Crystal & Symmetry & Method & Magnetic moment [μB/atom] \\
\hline
CaLa₂Pd₂ & R3̄ & r²SCAN & 0.0 \\
CsAgZrTe2S & P21/m & r2SCAN+rVV10 & 0.0 \\
Cs2Zn2O3 & C2/m & HSE & 0.0 \\
Cs₂Na₂SnSi₁₁As₁₀P₂ & Pm & r2SCANh & 0.0 \\
BeZnSi₂As₄ & I4̄ & HSE & 0.0 \\
Zn₃As₂Se₆ & I4̄3m & r2SCAN+rVV10 & 0.0 \\
Y₇Zr₈N₁₆ & R3̄m & r²SCAN & 0.0 \\
WMo₂B₃ & Cmcm & r²SCAN & 0.0 \\
Y₄Hf₄N₇ & P3̄m1 & r²SCAN & 0.0 \\
KB₄CN₃ & Pmm2 & r²SCAN & 0.0 \\
SbAs₃O₆ & P4₃32 & r2SCAN+rVV10 & 0.0 \\
Ge5O(AsO4)6 & P-31c & r2SCAN+rVV10 & 0.0 \\